Computed values

## amorphous SiO2 with 4.1 OH per nm², etch step (*O)3Si(OH) + HF(g) + HF(g) → (*O)2SiF(OH) + *OH + HF(g) (HF breaking the Si-O back bond, with a second HF as the proton's relay), at a site where one Si atom starts bonded to O at 1.60, O at 1.63, O at 1.64, O at 1.64 Å, 1.45 nm² cell
transition-state theory on rev-vdW-DF2//r²SCAN+rVV10 results
remark: r2SCAN+rVV10 missed its lab check on barriers; one patch of a glass that a learned potential made; one site of one small amorphous model; the surface is metastable, as it has a lower form
log10 of the surface reaction rate constant in s⁻¹ at 25 °C, from the adsorbed state: -7.8
log10 of the surface reaction rate constant in s⁻¹ at 250 °C, from the adsorbed state: 0.7
log10 of the surface reaction rate constant in s⁻¹ at 600 °C, from the adsorbed state: 5.2